| Formula | Space group | Case | Functional | Remark | Result |
|---|---|---|---|---|---|
| CuInI4 | #164 | -2.4% isotropic strain within the (0001) plane | PBE+D3(BJ) | - | strain energy 5.817 meV/atom; half-trace of the in-plane stress tensor (compression negative) -1.298 GPa |
| InGa2As2Sb | #156 | +2.4% uniaxial deformation along [1-100] | MACE-MPA-0 (machine-learned potential) | - | strain energy 2.558 meV/atom; σ_uniaxial (tensile > 0) 1.253 GPa |
| GaAlBi2 | P3m1 | -3% uniaxial strain along [0001] | PET-OMat-S (machine-learned potential) | - | strain energy 6.249 meV/atom; σ_uniaxial (tensile > 0) -1.990 GPa |
| TiWO5 | Pmn21 | +1% biaxial strain in the (001) plane | DFT-PBEsol | - | strain energy 2.050 meV/atom; half-trace of the in-plane stress tensor (compression negative) 2.730 GPa |
| MgZnSiGeO6 | #146 | +0.5% uniaxial deformation along [0001] | rigid-ion Morse (force field) | - | strain energy 0.226 meV/atom; σ_uniaxial (tensile > 0) 1.539 GPa |
| YIn4N5 | #87 | +1.5% isotropic strain within the (001) plane | PET-MAD-S 1.6 (machine-learned potential) | - | strain energy 5.029 meV/atom; half-trace of the in-plane stress tensor (compression negative) 3.998 GPa |
| CSi5 | #119 | sheared by +1.5% between the [100] and [001] axes | PET-OMat-S (machine-learned potential) | - | strain energy 1.027 meV/atom; tangential stress 1.271 GPa |
| IrPtGeSi | Pm | -1% biaxial strain in the (010) plane | PET-OMat-S (machine-learned potential) | - | strain energy 1.966 meV/atom; half-trace of the in-plane stress tensor (compression negative) -2.091 GPa |
| AuIn2Sn2 | C2/c | +2.4% uniaxial strain along [001] | DFT-PBE | doubtful | strain energy 1.557 meV/atom |
| TiMo2Ni9 | #160 | +0.5% uniaxial deformation along [0001] | PET-OMat-S (machine-learned potential) | - | strain energy 0.231 meV/atom; σ_uniaxial (tensile > 0) 1.277 GPa |
| ordered W0.5Mo0.5 | #65 | +4.5% isotropic strain within the (010) plane | EAM (force field) | - | strain energy 87.89 meV/atom; half-trace of the in-plane stress tensor (compression negative) 18.08 GPa |
| ordered Ge0.375Si0.625 | #8 | biaxially strained by +3% in the (100) plane, cell otherwise fixed | Tersoff (force field) | - | strain energy 23.45 meV/atom; half-trace of the in-plane stress tensor (compression negative) 5.317 GPa |
| CrCl3 | - | sheet, +3% biaxial strain in its plane | MACE-MPA-0 (machine-learned potential) | - | strain energy 10.30 meV/atom; mean in-plane 2D stress (positive = tensile) 1.252 N/m |
| zinc-blende AlAs | - | -0.5% isotropic strain within the (001) plane | CHGNet 0.3.0 (machine-learned potential) | - | strain energy 0.092 meV/atom; half-trace of the in-plane stress tensor (compression negative) -0.144 GPa |
| FeNbSe4 | #8 | +0.5% isotropic strain within the (100) plane | DFT (LDA) | doubtful: it includes the strain energy of another functional's geometry | strain energy 1.222 meV/atom |
| Sn2Si4C3Ge3 | P3m1 | +2.4% biaxial strain in the (0001) plane | rev-vdW-DF2 | doubtful | strain energy 9.827 meV/atom; half-trace of the in-plane stress tensor (compression negative) 4.024 GPa |
| Ti4Co7Ge3Si3 | #160 | biaxially strained by -3% in the (0001) plane, cell otherwise fixed | DFT-PBEsol | - | strain energy 37.30 meV/atom; half-trace of the in-plane stress tensor (compression negative) -17.30 GPa |
| FeCoPdNi | #47 | -1.5% uniaxial deformation along [010] | SevenNet-l3i5 (machine-learned potential) | - | strain energy 0.973 meV/atom; σ_uniaxial (tensile > 0) -1.684 GPa |
| Bi3SbSe3Te3 | #160 | sheared by +4.5% between the [11-20] and [1-100] axes | PBE+D3(BJ) | - | strain energy 5.800 meV/atom; tangential stress 1.358 GPa |
| Sn3S2Se4 | #12 | +0.5% isotropic strain within the (100) plane | optB88-vdW | - | strain energy 0.275 meV/atom; half-trace of the in-plane stress tensor (compression negative) 0.320 GPa |
| ordered PtGe0.25Si0.75 | #6 | +0.8% uniaxial deformation along [010] | CHGNet 0.3.0 (machine-learned potential) | - | strain energy 0.079 meV/atom; σ_uniaxial (tensile > 0) 0.259 GPa |
| TaNb3C3 | R3m | +1.5% biaxial strain in the (0001) plane, other dimensions held | MACE-MPA-0 (machine-learned potential) | - | strain energy 11.29 meV/atom; half-trace of the in-plane stress tensor (compression negative) 9.232 GPa |
| Ta2CS | #166 | -2.4% isotropic strain within the (10-10) plane | PET-OMAD-S (machine-learned potential) | - | strain energy 15.82 meV/atom; half-trace of the in-plane stress tensor (compression negative) -7.864 GPa |
| Ga4P2AsSb | #25 | +1% isotropic strain within the (100) plane | SevenNet-0+D3(BJ) (machine-learned potential) | - | strain energy 1.547 meV/atom; half-trace of the in-plane stress tensor (compression negative) 1.111 GPa |
| Ag3Au5 | #139 | +1% isotropic strain within the (110) plane | SevenNet-l3i5 (machine-learned potential) | - | strain energy 0.710 meV/atom; half-trace of the in-plane stress tensor (compression negative) 0.593 GPa |
| Y2Mn2O7 | #227 | -2.25% strain along the [001] axis, no transverse cell relaxation | PET-OMat-S+D3(BJ) (machine-learned potential) | - | strain energy 5.903 meV/atom; σ_uniaxial (tensile > 0) -7.583 GPa |
| ScTaO4 | #14 | -2.4% isotropic strain within the (001) plane | PET-OMat-S (machine-learned potential) | - | strain energy 12.79 meV/atom; half-trace of the in-plane stress tensor (compression negative) -7.048 GPa |
| Ge2SiC | #25 | +1% uniaxial deformation along [010] | PET-MAD-S 1.6 (machine-learned potential) | doubtful: it relaxed to a cell whose proportions differ from the given one's by over 8% | strain energy 0.837 meV/atom; σ_uniaxial (tensile > 0) 1.548 GPa |
| Cu2InGaSe4 | #82 | biaxially strained by +3% in the (100) plane, cell otherwise fixed | DFT-PBEsol | - | strain energy 16.69 meV/atom; half-trace of the in-plane stress tensor (compression negative) 3.777 GPa |
| ordered Mg0.5Zn0.5O | #156 | +2.4% isotropic strain within the (0001) plane | DFT-PBE | - | strain energy 8.100 meV/atom; half-trace of the in-plane stress tensor (compression negative) 4.250 GPa |
| In6TeSSe4 | Cm | -3.6% biaxial strain in the (001) plane, other dimensions held | PBE+D3(BJ) | - | strain energy 29.62 meV/atom; half-trace of the in-plane stress tensor (compression negative) -5.282 GPa |
| cubic BaTiO3 | Pm-3m | -3% biaxial strain in the (110) plane | rigid-ion Morse (force field) | - | strain energy 26.72 meV/atom; half-trace of the in-plane stress tensor (compression negative) -11.63 GPa |